DFT results

| crystal | system | functional | remark | mean effective coordination number of Be | mean bond length of Be [Å] | mean Bader charge of Be [e] | shortest distance from Be to O vacancy [Å] | mean change in the bond vectors far from the dopants [Å] |
|---|---|---|---|---|---|---|---|---|
| Pca2_1 ZrO₂ (001) slab in vacuum (6 cation layers) | polar axis along c, 1×2 cell of 53 Å² with 1 Be on Zr sites in the middle layers, 1 O vacancy, and 2 each of OH⁻ added on the positive face and H⁺ on the negative face | r²SCAN+rVV10 | not checked against measurements | 3.0 | 1.577 | 1.73 | 2.59 | 0.10 |